First-principles data

Task: estimate the r2SCAN with spin–orbit coupling result for Ag5(PO4)Te [P4/nmm].
Answer: spin splitting of the valence band 0.00 meV, VB spin-splitting coefficient α 0.00 eV Å, spin-splitting energy ΔE (CB) 0.00 meV and linear spin-splitting coefficient of the conduction band 0.00 eV Å

Q: What does r2SCAN with spin–orbit coupling give for rhombohedral ReWScRa$_4$O$_{12}$ [R3m, no. 160]?
A: The spin splitting of the valence band is 0.00 meV, the spin-splitting energy ΔE (CB) is 14 meV and the linear spin-splitting coefficient of the conduction band is 0.10 eV Å.

Q: What does r2SCAN with spin–orbit coupling give for hexagonal ZnO [P6$_3$mc, no. 186]?
A: The spin splitting of the valence band is 0.00 meV and the spin-splitting energy ΔE (CB) is 0.00 meV.

Q: What does r2SCAN with spin–orbit coupling give for SrSnF6 [R-3m]?
A: The spin splitting of the valence band is 0.00 meV, the VB spin-splitting coefficient α is 0.00 eV Å, the spin-splitting energy ΔE (CB) is 0.00 meV and the linear spin-splitting coefficient of the conduction band is 0.00 eV Å.

Task: estimate the r2SCAN with spin–orbit coupling result for trigonal CdTlAsCl$_6$ [P312, no. 149].
Answer: spin splitting of the valence band 0.00 meV, VB spin-splitting coefficient α 0.07 eV Å, spin-splitting energy ΔE (CB) 27 meV and linear spin-splitting coefficient of the conduction band 0.36 eV Å

Task: estimate the r2SCAN with spin–orbit coupling result for Sb3AsTe6 [P21/m].
Answer: spin splitting of the valence band 0.00 meV, VB spin-splitting coefficient α 0.00 eV Å, spin-splitting energy ΔE (CB) 0.00 meV and linear spin-splitting coefficient of the conduction band 0.00 eV Å

Q: What does r2SCAN with spin–orbit coupling give for monoclinic C$_{10}$H$_{16}$BrCuN$_4$Se$_2$ [C2/c, no. 15]?
A: The spin splitting of the valence band is 0.00 meV, the VB spin-splitting coefficient α is 0.00 eV Å, the spin-splitting energy ΔE (CB) is 0.00 meV and the linear spin-splitting coefficient of the conduction band is 0.00 eV Å.

Task: estimate the r2SCAN with spin–orbit coupling result for triclinic CaSb$_2$F$_{12}$ [P$\bar{1}$, no. 2].
Answer: spin splitting of the valence band 0.00 meV, VB spin-splitting coefficient α 0.00 eV Å, spin-splitting energy ΔE (CB) 0.00 meV and linear spin-splitting coefficient of the conduction band 0.00 eV Å